Relaxed structures from a DFT study of the etch step (*N)2SiF2 + H(g) → (*N)SiF2• + *NH (H• breaking the Si-N back bond, from the N side; once the site has reacted with 1 HF; the site also has a dative bond to *NH2) on β-Si3N4(0001) with 6.0 F and 6.0 NH per nm²

They can include metastable forms, forms that only their symmetry keeps from distorting, and reference structures, such as a clean host or a free molecule. Many lattices were held, and may come from another functional. Learned potentials proposed many of the starting structures, and made any amorphous part.

A slab (10 F, 29 H, 60 N and 45 Si atoms, net moment 1 μB), relaxed in r2SCAN+rVV10 with the first 60 atoms held:
144
Lattice="13.1581 0 0 -6.5791 11.3953 0 0 0 22.5" pbc="T T F"
H 10.907 0.976 6
H 6.859 1.361 6
H 1.971 1.461 6
H 4.328 4.775 6
H 0.28 5.159 6
H 8.55 5.26 6
H -2.251 8.573 6
H 6.859 8.958 6
H 1.971 9.058 6
H 4.546 1.866 6.36
H -0.657 2.727 6.36
H 9.269 3.005 6.359
H -2.033 5.664 6.36
H 5.922 6.525 6.36
H 2.689 6.803 6.359
H 4.546 9.463 6.36
H -0.657 10.323 6.36
H -3.89 10.602 6.359
N 8.772 0 7.197
Si 10.487 0.212 7.197
Si 7.731 1.379 7.197
Si 1.52 2.207 7.197
N -0.203 2.392 7.197
N 4.609 2.426 7.197
N 8.752 2.779 7.197
N 2.193 3.798 7.197
Si 3.908 4.011 7.197
Si 1.152 5.177 7.197
Si 8.099 6.006 7.197
N -1.97 6.225 7.197
N 6.376 6.191 7.197
N 2.173 6.577 7.197
N -4.386 7.597 7.197
Si -2.672 7.809 7.197
Si 7.731 8.975 7.197
Si 1.52 9.804 7.197
N -0.203 9.989 7.197
N 4.609 10.023 7.197
N -4.406 10.375 7.197
N 4.386 0 8.649
N 10.985 1.02 8.649
N 1.97 1.372 8.649
N 6.783 1.406 8.649
Si 5.059 1.591 8.649
Si -1.152 2.42 8.649
Si 9.251 3.586 8.649
N -2.193 3.799 8.649
N 4.406 4.818 8.649
N 0.203 5.205 8.649
N 8.549 5.171 8.649
Si -1.52 5.389 8.649
Si 5.427 6.218 8.649
Si 2.672 7.384 8.649
N 4.386 7.597 8.649
N -2.173 8.617 8.649
N 1.97 8.969 8.649
N 6.782 9.003 8.649
Si 5.059 9.188 8.649
Si -1.152 10.017 8.649
Si -3.908 11.183 8.649
Si 10.492 0.19 10.082
Si 7.747 1.371 10.084
Si 1.51 2.186 10.144
N -0.222 2.395 10.09
N 4.629 2.424 10.099
N 8.76 2.786 10.101
N 2.194 3.779 10.11
Si 3.905 4.002 10.089
Si 1.165 5.162 10.089
Si 8.089 6.016 10.088
N -1.942 6.224 10.106
N 6.363 6.192 10.099
N 2.164 6.587 10.101
N -4.383 7.599 10.101
Si -2.667 7.807 10.094
Si 7.745 8.991 10.092
Si 1.505 9.799 10.094
N -0.22 9.984 10.103
N 4.628 10.01 10.103
N -4.4 10.399 10.112
N 2.203 11.384 10.099
N 10.963 1.019 11.532
N 6.811 1.334 11.52
Si -1.211 2.429 11.49
N 4.34 4.866 11.511
N 0.224 5.105 11.544
N 8.566 5.196 11.531
N -2.215 8.64 11.534
N 1.983 8.981 11.539
N 6.793 8.959 11.532
N 1.911 1.376 11.619
Si 5.104 1.613 11.565
Si 9.226 3.606 11.564
Si -1.489 5.399 11.569
Si 5.414 6.213 11.559
Si 2.659 7.386 11.569
Si 5.081 9.178 11.565
Si -1.172 10.026 11.568
Si -3.922 11.215 11.598
N 4.387 0.029 11.664
N 10.951 3.817 11.653
N 4.379 7.601 11.669
N -0.208 2.37 12.945
N 4.832 2.633 12.909
N 8.697 2.728 12.935
N 6.434 6.155 12.934
N -1.945 6.311 12.941
N 2.108 6.513 12.942
N -0.155 9.952 12.946
N 4.622 10.096 12.937
Si 10.44 0.206 12.964
Si 7.726 1.34 12.971
Si 3.924 4.05 12.967
Si 1.196 5.091 12.973
Si 8.117 6.01 12.978
Si -2.692 7.832 12.977
Si 7.726 8.926 12.98
Si 1.526 9.797 12.981
N -4.474 10.314 12.956
N 8.776 7.58 13.131
N 2.186 11.378 13.127
N 2.239 3.745 13.171
Si 1.71 2.093 13.273
H -0.535 1.572 13.496
H -0.47 3.134 13.574
H 4.828 2.1 13.771
H 9.082 3.054 13.814
H -1.876 5.812 13.821
H 5.96 6.37 13.804
H 2.574 6.776 13.804
H 4.646 9.572 13.806
H -0.62 10.207 13.811
H -4.009 10.585 13.815
F 2.986 1.224 13.863
F 10.945 1.039 14.237
F 4.346 4.934 14.232
F 0.169 5.017 14.206
F 8.612 5.176 14.246
F 6.752 8.893 14.245
F 6.791 1.308 14.26
F -2.237 8.665 14.258
F 2.034 8.979 14.252
F 1.057 1.854 14.776
H 2.156 4.581 16.211

A slab (10 F, 29 H, 60 N and 45 Si atoms, net moment 1 μB), relaxed in r2SCAN+rVV10 with the first 60 atoms held:
144
Lattice="13.1581 0 0 -6.5791 11.3953 0 0 0 22.5" pbc="T T F"
H 10.907 0.976 6
H 6.859 1.361 6
H 1.971 1.461 6
H 4.328 4.775 6
H 0.28 5.159 6
H 8.55 5.26 6
H -2.251 8.573 6
H 6.859 8.958 6
H 1.971 9.058 6
H 4.546 1.866 6.36
H -0.657 2.727 6.36
H 9.269 3.005 6.359
H -2.033 5.664 6.36
H 5.922 6.525 6.36
H 2.689 6.803 6.359
H 4.546 9.463 6.36
H -0.657 10.323 6.36
H -3.89 10.602 6.359
N 8.772 0 7.197
Si 10.487 0.212 7.197
Si 7.731 1.379 7.197
Si 1.52 2.207 7.197
N -0.203 2.392 7.197
N 4.609 2.426 7.197
N 8.752 2.779 7.197
N 2.193 3.798 7.197
Si 3.908 4.011 7.197
Si 1.152 5.177 7.197
Si 8.099 6.006 7.197
N -1.97 6.225 7.197
N 6.376 6.191 7.197
N 2.173 6.577 7.197
N -4.386 7.597 7.197
Si -2.672 7.809 7.197
Si 7.731 8.975 7.197
Si 1.52 9.804 7.197
N -0.203 9.989 7.197
N 4.609 10.023 7.197
N -4.406 10.375 7.197
N 4.386 0 8.649
N 10.985 1.02 8.649
N 1.97 1.372 8.649
N 6.783 1.406 8.649
Si 5.059 1.591 8.649
Si -1.152 2.42 8.649
Si 9.251 3.586 8.649
N -2.193 3.799 8.649
N 4.406 4.818 8.649
N 0.203 5.205 8.649
N 8.549 5.171 8.649
Si -1.52 5.389 8.649
Si 5.427 6.218 8.649
Si 2.672 7.384 8.649
N 4.386 7.597 8.649
N -2.173 8.617 8.649
N 1.97 8.969 8.649
N 6.782 9.003 8.649
Si 5.059 9.188 8.649
Si -1.152 10.017 8.649
Si -3.908 11.183 8.649
N 8.775 0.012 10.121
Si 10.49 0.203 10.083
Si 7.737 1.397 10.088
Si 1.523 2.209 10.077
N -0.212 2.386 10.124
N 4.626 2.423 10.106
N 8.774 2.795 10.121
Si 3.911 4.005 10.092
Si 1.16 5.188 10.09
Si 8.086 5.995 10.091
N -1.959 6.209 10.112
N 6.352 6.162 10.118
N 2.175 6.597 10.111
N 8.766 7.583 10.114
Si -2.677 7.798 10.083
Si 7.736 8.967 10.084
Si 1.511 9.818 10.081
N -0.215 9.984 10.109
N 4.625 10.019 10.109
N -4.401 10.366 10.097
N 2.192 3.798 10.153
N 2.043 1.342 11.453
N 6.787 1.394 11.541
Si -1.176 2.412 11.54
N 8.584 5.192 11.545
Si 2.682 7.433 11.547
N -2.221 8.626 11.533
N 2.004 9.016 11.53
N 6.795 8.975 11.537
N 10.966 1.025 11.557
Si 5.072 1.583 11.559
Si 9.245 3.599 11.59
N 4.324 4.832 11.565
N 0.215 5.181 11.555
Si -1.508 5.408 11.58
Si 5.41 6.198 11.581
Si 5.084 9.191 11.565
Si -1.155 9.988 11.57
Si -3.889 11.149 11.551
N -2.164 3.796 11.738
N 4.397 7.604 11.668
N -2.177 11.382 11.686
H 2.574 1.957 12.063
H 0.318 1.118 12.737
N 4.493 2.476 12.919
N -1.99 6.306 12.949
N 2.135 6.618 12.945
N 4.61 10.102 12.946
Si 10.41 0.204 12.97
Si 7.706 1.363 12.988
N 8.699 2.734 12.963
Si 3.84 4.036 13.007
Si 1.12 5.299 12.997
Si 8.122 6.016 12.984
N 6.433 6.138 12.952
Si -2.709 7.836 12.979
Si 7.719 8.948 12.985
Si 1.529 9.802 12.982
N -0.151 9.915 12.954
N -4.489 10.354 12.953
N -0.1 2.013 13.063
N 8.76 7.6 13.141
N 2.156 11.394 13.139
N 2.109 3.902 13.325
H -0.815 1.754 13.765
H 4.488 1.927 13.775
H 9.092 3.051 13.843
H -1.997 5.778 13.815
H 5.973 6.371 13.826
H 2.592 6.896 13.808
H 4.622 9.57 13.81
H -0.622 10.147 13.823
H -3.985 10.59 13.803
Si 1.256 2.675 14.079
F 6.727 1.356 14.244
F 0.13 5.309 14.246
F -2.253 8.686 14.25
F 10.885 1.042 14.268
F 4.366 4.838 14.28
F 8.627 5.196 14.256
F 6.748 8.93 14.251
F 2.056 9.007 14.26
F 2.182 1.439 14.418
F 0.519 3.008 15.427

A slab (10 F, 29 H, 60 N and 45 Si atoms, net moment 1 μB), relaxed in r2SCAN+rVV10 with the first 60 atoms held:
144
Lattice="13.1581 0 0 -6.5791 11.3953 0 0 0 22.5" pbc="T T F"
H 10.907 0.976 6
H 6.859 1.361 6
H 1.971 1.461 6
H 4.328 4.775 6
H 0.28 5.159 6
H 8.55 5.26 6
H -2.251 8.573 6
H 6.859 8.958 6
H 1.971 9.058 6
H 4.546 1.866 6.36
H -0.657 2.727 6.36
H 9.269 3.005 6.359
H -2.033 5.664 6.36
H 5.922 6.525 6.36
H 2.689 6.803 6.359
H 4.546 9.463 6.36
H -0.657 10.323 6.36
H -3.89 10.602 6.359
N 8.772 0 7.197
Si 10.487 0.212 7.197
Si 7.731 1.379 7.197
Si 1.52 2.207 7.197
N -0.203 2.392 7.197
N 4.609 2.426 7.197
N 8.752 2.779 7.197
N 2.193 3.798 7.197
Si 3.908 4.011 7.197
Si 1.152 5.177 7.197
Si 8.099 6.006 7.197
N -1.97 6.225 7.197
N 6.376 6.191 7.197
N 2.173 6.577 7.197
N -4.386 7.597 7.197
Si -2.672 7.809 7.197
Si 7.731 8.975 7.197
Si 1.52 9.804 7.197
N -0.203 9.989 7.197
N 4.609 10.023 7.197
N -4.406 10.375 7.197
N 4.386 0 8.649
N 10.985 1.02 8.649
N 1.97 1.372 8.649
N 6.783 1.406 8.649
Si 5.059 1.591 8.649
Si -1.152 2.42 8.649
Si 9.251 3.586 8.649
N -2.193 3.799 8.649
N 4.406 4.818 8.649
N 0.203 5.205 8.649
N 8.549 5.171 8.649
Si -1.52 5.389 8.649
Si 5.427 6.218 8.649
Si 2.672 7.384 8.649
N 4.386 7.597 8.649
N -2.173 8.617 8.649
N 1.97 8.969 8.649
N 6.782 9.003 8.649
Si 5.059 9.188 8.649
Si -1.152 10.017 8.649
Si -3.908 11.183 8.649
N 8.776 0.027 10.11
Si 10.489 0.206 10.081
Si 7.737 1.408 10.09
Si 1.495 2.174 10.126
N -0.227 2.409 10.113
N 4.599 2.409 10.107
N 8.763 2.813 10.125
Si 3.903 4.001 10.098
Si 1.158 5.176 10.107
Si 8.086 6 10.085
N -1.946 6.222 10.118
N 6.359 6.185 10.11
N 2.176 6.589 10.111
N 8.766 7.584 10.122
Si -2.675 7.804 10.081
Si 7.731 8.958 10.078
Si 1.522 9.832 10.071
N -0.205 9.987 10.095
N 4.617 10.021 10.101
N -4.338 10.302 10.06
N 2.184 3.767 10.19
N 10.977 1.019 11.548
N 1.834 1.169 11.527
N 6.789 1.412 11.539
Si -1.211 2.425 11.518
N 8.585 5.225 11.548
Si 2.669 7.454 11.541
N -2.221 8.655 11.53
N 2.005 9.039 11.514
N 6.791 9.057 11.545
Si -3.809 11.117 11.458
Si 5.077 1.608 11.569
Si 9.231 3.628 11.589
N 4.361 4.831 11.556
N 0.233 5.194 11.59
Si -1.492 5.416 11.586
Si 5.413 6.213 11.568
Si 5.052 9.203 11.568
Si -1.116 9.993 11.558
N -2.186 3.82 11.71
N 4.392 7.607 11.651
N -2.147 11.388 11.657
H 0.627 3.119 12.814
N -0.055 2.349 12.911
N 4.523 2.472 12.93
N 6.45 6.219 12.932
N -0.129 9.934 12.945
N 4.48 10.063 12.93
Si 10.425 0.239 12.986
Si 7.705 1.394 12.993
N 8.675 2.782 12.966
Si 3.903 4.041 13.012
Si 1.154 5.335 13.048
Si 8.133 6.075 12.972
N -1.971 6.324 12.96
N 2.087 6.715 12.96
Si -2.675 7.854 12.975
Si 7.707 8.984 12.985
Si 1.561 9.838 12.973
N -4.483 10.481 12.977
N 8.741 0.041 13.132
Si 1.114 0.903 13.072
N -4.373 7.673 13.116
N 2.213 4.026 13.361
H -3.777 10.475 13.722
F 13.103 0.059 13.752
H 4.444 1.909 13.771
H -0.566 2.495 13.789
H 9.111 3.064 13.839
H -1.959 5.805 13.832
H 5.979 6.402 13.812
H 2.621 6.941 13.792
H 4.53 9.547 13.802
H -0.591 10.194 13.81
F 10.88 1.157 14.215
H 2.039 3.529 14.232
F -2.252 8.743 14.235
F 2.001 1.399 14.31
F 6.731 1.367 14.252
F 4.528 4.812 14.269
F 0.148 5.253 14.288
F 8.637 5.282 14.259
F 6.767 8.939 14.261
F 2.057 9.061 14.274

A slab (10 F, 29 H, 60 N and 45 Si atoms, net moment 1 μB), relaxed in r2SCAN+rVV10 with the first 60 atoms held:
144
Lattice="13.1581 0 0 -6.5791 11.3953 0 0 0 22.5" pbc="T T F"
H 10.907 0.976 6
H 6.859 1.361 6
H 1.971 1.461 6
H 4.328 4.775 6
H 0.28 5.159 6
H 8.55 5.26 6
H -2.251 8.573 6
H 6.859 8.958 6
H 1.971 9.058 6
H 4.546 1.866 6.36
H -0.657 2.727 6.36
H 9.269 3.005 6.359
H -2.033 5.664 6.36
H 5.922 6.525 6.36
H 2.689 6.803 6.359
H 4.546 9.463 6.36
H -0.657 10.323 6.36
H -3.89 10.602 6.359
N 8.772 0 7.197
Si 10.487 0.212 7.197
Si 7.731 1.379 7.197
Si 1.52 2.207 7.197
N -0.203 2.392 7.197
N 4.609 2.426 7.197
N 8.752 2.779 7.197
N 2.193 3.798 7.197
Si 3.908 4.011 7.197
Si 1.152 5.177 7.197
Si 8.099 6.006 7.197
N -1.97 6.225 7.197
N 6.376 6.191 7.197
N 2.173 6.577 7.197
N -4.386 7.597 7.197
Si -2.672 7.809 7.197
Si 7.731 8.975 7.197
Si 1.52 9.804 7.197
N -0.203 9.989 7.197
N 4.609 10.023 7.197
N -4.406 10.375 7.197
N 4.386 0 8.649
N 10.985 1.02 8.649
N 1.97 1.372 8.649
N 6.783 1.406 8.649
Si 5.059 1.591 8.649
Si -1.152 2.42 8.649
Si 9.251 3.586 8.649
N -2.193 3.799 8.649
N 4.406 4.818 8.649
N 0.203 5.205 8.649
N 8.549 5.171 8.649
Si -1.52 5.389 8.649
Si 5.427 6.218 8.649
Si 2.672 7.384 8.649
N 4.386 7.597 8.649
N -2.173 8.617 8.649
N 1.97 8.969 8.649
N 6.782 9.003 8.649
Si 5.059 9.188 8.649
Si -1.152 10.017 8.649
Si -3.908 11.183 8.649
N 8.788 0.012 10.114
Si 10.507 0.205 10.101
Si 7.741 1.39 10.092
Si 1.515 2.206 10.093
N -0.216 2.397 10.115
N 4.633 2.424 10.096
N 8.767 2.793 10.106
N 2.192 3.792 10.124
Si 3.909 4 10.099
Si 1.159 5.178 10.098
Si 8.081 6.002 10.093
N -1.956 6.223 10.096
N 6.351 6.166 10.11
N 2.168 6.593 10.101
N 8.767 7.585 10.098
Si -2.678 7.804 10.089
Si 7.736 8.97 10.09
Si 1.517 9.817 10.089
N -0.21 9.985 10.099
N 4.626 10.014 10.105
N -4.392 10.361 10.091
N 2.017 1.329 11.453
N 6.795 1.386 11.535
N 0.21 5.16 11.546
N 8.572 5.194 11.535
N -2.221 8.636 11.528
N 2.003 9.008 11.527
N 6.79 8.951 11.531
N 11.006 1.022 11.569
Si 5.076 1.59 11.561
Si -1.156 2.436 11.564
Si 9.243 3.607 11.571
N 4.333 4.819 11.559
Si -1.506 5.412 11.562
Si 5.402 6.183 11.58
Si 2.667 7.413 11.556
Si 5.081 9.169 11.564
Si -1.156 10.001 11.566
Si -3.89 11.156 11.556
N -2.188 3.814 11.661
N 4.385 7.588 11.656
N -2.172 11.391 11.655
H 2.424 1.956 12.146
N 4.545 2.481 12.921
N 8.711 2.735 12.944
N 6.433 6.139 12.944
N -1.999 6.311 12.924
N 2.1 6.595 12.94
N -0.145 9.929 12.944
N 4.6 10.073 12.937
N -4.437 10.321 12.94
Si 10.44 0.193 12.98
Si 7.721 1.36 12.981
Si 3.819 4.016 13.011
Si 1.146 5.209 12.999
Si 8.119 6.02 12.978
Si -2.711 7.846 12.978
Si 7.727 8.957 12.981
Si 1.537 9.806 12.978
N 8.759 7.599 13.124
N 2.177 11.393 13.119
N -0.286 2.49 13.182
N 2.13 3.848 13.278
H -0.712 3.308 13.629
H -0.718 1.722 13.708
H 4.425 1.901 13.748
H 9.085 3.069 13.825
H -1.922 5.82 13.806
H 5.958 6.292 13.826
H 2.578 6.848 13.797
H 4.651 9.557 13.809
H -0.622 10.145 13.813
H -4.396 10.87 13.796
Si 1.434 2.395 14.155
F 8.623 5.195 14.249
F 0.1 5.255 14.209
F 6.765 8.961 14.25
F 10.914 0.987 14.29
F 6.765 1.35 14.251
F 4.386 4.852 14.253
F -2.22 8.646 14.262
F 2.049 9.009 14.26
F 0.966 0.847 14.602
F 0.888 3.106 15.489
